Calculated properties

Im-3m Fe(110) on P3121 AlPO4(10-10) was studied in r2SCAN+rVV10 with HSE06 band edges (remark: this method failed a lab check: a barrier's change between two metals on one substrate), where its electron Schottky barrier equals 1.70 eV and its hole Schottky barrier equals 6.14 eV.
a V3Si/Si(001) Schottky junction, with interfacial S was studied in DFT (r2SCAN), where its areal energy density of the interface equals 0.90 J m⁻².